DFT results

PbZrO3 (space group Amm2) (+3% biaxial strain in the (100) plane, other dimensions held) was studied in DFT-PBEsol, where its lowest optical phonon at the zone centre (negative if imaginary) equals -68.48 cm⁻¹. Ti2WAl5 (space group Pmm2, No. 25) was studied in PET-OMAD-S (machine-learned potential), where its lowest optical phonon at the zone centre (negative if imaginary) equals 139.9 cm⁻¹. SrAgPO4 (space group Cmcm, No. 63) was studied in MACE-MPA-0+D3(BJ) (machine-learned potential), where its lowest optical phonon at the zone centre (negative if imaginary) equals 36.28 cm⁻¹. In3PAs2 (space group Imm2, No. 44) was studied in PET-OMAD-S (machine-learned potential), where its lowest optical phonon at the zone centre (negative if imaginary) equals 52.31 cm⁻¹.